DFT results

We ran r²SCAN+SOC on Zr4HfSiN2 (P-6m2) (+1.2% biaxial strain in the (0001) plane) and found that its V/N is 17 Å3/atom.
When PtCo5Al6 intermetallic (#65) (at 4 GPa) is calculated with r2SCAN meta-GGA, the lattice constant a is 4.032 angstrom, the b-axis length is 12.10 angstrom, the c is 5.739 angstrom, the mass per unit volume is 7.731 g/cm³, the avg. NN distance rNN is 2.430 angstrom and the minimum first-shell coordination distance d_min of Co is 2.412 angstrom.